Formula	Space group	Case	Functional	Remark	Result
Pb3GeSi8	Cm, no. 8	-	DFT-PBEsol	-	calculated bandgap 0.00 eV
Ga6PAs5	P3m1, no. 156	substitutional indium on the gallium site (site 1 of 6), sublattice concentration 1/18	DFT (LDA)	doubtful: it includes the strain energy of another functional's geometry	substitution energy E_sub 0.25 eV
GaInHgTe4	I-4, no. 82	substitutional silicon on the indium site, sublattice concentration 1/5	DFT (r2SCAN)	-	cell length a 6.337 angstrom; cell length c 12.03 angstrom; ⟨dNN⟩ (dopant site, 4-fold coordination) 2.579 angstrom; relative change in volume per atom -1.008 %
AgCaPO4	Cmcm, no. 63	substitutional mercury on the silver site, sublattice concentration 1/4	BLYP	doubtful	total magnetic moment per cell 0.132 Bohr magnetons; highest spin magnetic moment among all atomic sites 0.061 Bohr magnetons